Simulation summary

[PBEsol] CaYPt2(110) slab (Amm2), 10.0 Å film: surface energy = 1.00 J/m2
[optPBE-vdW] ScIrO4 (P21/c), (001) surface, 10.5 Å film (remark: doubtful: it includes the strain energy of another functional's geometry): surface energy = 1.41 J/m2